Simulation summary

## BaLa2S4 (I-42d), Sb substituting for S, 1 in 16
HSE06 results
calculated widest gap near the Fermi level: 0.657 eV
calculated gap between filled and empty levels: 0.648 eV
net spin moment of the cell: 1 μB
largest spin moment on one atom: 0.369 μB

## Ga$_{2}$Al$_{2}$P$_{3}$Sb (Pm), B atom occupying a Ga lattice site (next to 3 P and 1 Sb), site fraction 1/8
evGW0@r2SCAN results
calculated widest gap near the Fermi level: 0.986 eV
calculated gap between filled and empty levels: 0.986 eV

## Mo2Se3Te, neutral Se-on-Te antisite in a sheet, 36-atom cell
HSE12s results
calculated widest gap near the Fermi level: 1.752 eV
calculated gap between filled and empty levels: 1.752 eV

## ScAuOSe (P2$_{1}$), neutral Se antisite on the Au site (2-fold site), 32-site supercell
HSE06 results
calculated widest gap near the Fermi level: 1.479 eV
calculated gap between filled and empty levels: 0.000 eV